Simulation summary

## 4H-SiC, Sr_Si center, -2 charged defect on a quasi-cubic Si site of the 4H lattice
r2SCAN results
distance from Sr to C (the 3 nearest C): 2.32 Å
stretching force constant between Sr and C (the 3 nearest C): 10.1 eV/Å²
distance from Sr to C (the 4th nearest C): 2.35 Å
stretching force constant between Sr and C (the 4th nearest C): 9.4 eV/Å²